Calculated properties

At the AM05 level, a neutral aluminum vacancy defect (v$_\text{Al}$) (site 3 of 6) in Al$_{6}$CuRu$_{3}$ (space group Amm2, #38) (30-site supercell, all Δμ = 0 relative to the elemental phases) (remark: doubtful: it includes the strain energy of another functional's geometry) shows a defect formation energy of 2.48 eV.

According to r²SCAN, a neutral tungsten vacancy defect (v$_\text{W}$) (4-fold site) in RhW$_{3}$B$_{3}$ (space group Cmcm, #63) (42-site supercell, all Δμ = 0 relative to the elemental phases) has a defect formation energy of 2.06 eV.

According to r²SCAN+SOC, a neutral zinc vacancy defect (v$_\text{Zn}$) (site 1 of 3) in Zn$_{5}$Au$_{6}$Mg (space group C2/m, #12) (24-site supercell, all Δμ = 0 relative to the elemental phases) (remark: doubtful: it includes the strain energy of another functional's geometry) has a defect formation energy of 0.62 eV.

According to GGA-PBEsol, a neutral tin vacancy defect (v$_\text{Sn}$) in SnMnY$_{2}$O$_{6}$ (space group R3, #146) (40-site supercell, all Δμ = 0 relative to the elemental phases) has a defect formation energy of 0.68 eV.

According to MACE-MPA-0 (machine-learned potential), a neutral nickel vacancy defect (v$_\text{Ni}$) in Al$_{6}$Ni$_{2}$CoRu$_{3}$ (space group I4/mmm, #139) (24-site supercell, all Δμ = 0 relative to the elemental phases) has a defect formation energy of 1.61 eV.

According to mBEEF, a neutral Zn vacancy (site 1 of 2) in Mg3Zn4O7 (space group C2/m) (42-atom cell, from the pure elements) (remark: doubtful: it includes the strain energy of another functional's geometry) has a defect formation energy of 4.74 eV.

At the HSE level, a neutral magnesium vacancy defect (v$_\text{Mg}$) (10-fold site) in Sc$_{2}$LaMg$_{9}$ (space group C2/m, #12) (36-site supercell, all Δμ = 0 relative to the elemental phases) (remark: doubtful: it includes the strain energy of another functional's geometry) shows a defect formation energy of 1.03 eV.

At the HSE level, neutral silicon on the gold site (Si$_\text{Au}$) in AuV$_{4}$SiC$_{2}$ (space group P$\bar{6}$m2, #187) (32-site supercell, all Δμ = 0 relative to the elemental phases) (remark: doubtful: it includes the strain energy of another functional's geometry) shows a defect formation energy of -0.11 eV.

According to GGA-PBEsol, a neutral Co-on-Cr antisite in CrCo3 (space group P4/mmm) (32-atom cell, Co-rich) has a defect formation energy of 0.21 eV.

According to SevenNet-l3i5 (machine-learned potential), the neutral argon interstitial (Ar$_\text{i}$) in TaCu$_{2}$KSe$_{4}$ (space group Pm, #6) (32-site supercell, all Δμ = 0 relative to the elemental phases) has a defect formation energy of 0.28 eV.

At the LDA level, a neutral S-on-Se antisite (next to 2 Cu and 2 In) in Cu2InSe2S (space group Cc) (36-atom cell, from the pure elements) (remark: doubtful: it includes the strain energy of another functional's geometry) shows a defect formation energy of -0.26 eV.

According to HSE, neutral copper on the silicon site (Cu$_\text{Si}$) (4-fold site) in CuPt$_{4}$Ca$_{2}$Si$_{3}$ (space group P$\bar{4}$m2, #115) (30-site supercell, all Δμ = 0 relative to the elemental phases) (remark: doubtful: it includes the strain energy of another functional's geometry) has a defect formation energy of 0.86 eV.